Crystal; Symmetry; System; Theory; Force from third-order IFCs as % of that from second-order IFCs at classical thermal displacements; Percentage contribution of four-phonon processes to the scattering of heat-carrying phonons; Percentage contribution of tunneling to thermal conductivity
Sr2AlGeP; P2_1/m, No. 11; at 300 K; r2SCAN+rVV10; 19; 9; 4
orthorhombic gadolinium orthochromite; -; at 300 K; r2SCAN+U; 14; 6; 4
MgAl2VO6; P1, No. 1; at 600 K; r2SCAN+U; 18; 9; 16
AgVO3; R-3; at 300 K; r2SCAN; 16; 14; 24
CaZnSi2N4; I-4, No. 82; at 600 K; r2SCAN; 17; 12; 13
Lu6UO12; R-3; at 300 K; r2SCAN; 14; 14; 8
BaCdSbF; P4/nmm, No. 129; at 300 K; r2SCAN+rVV10; 23; 9; 4
YAl3O6; C2/c, No. 15; at 300 K; r2SCAN; 13; 4; 8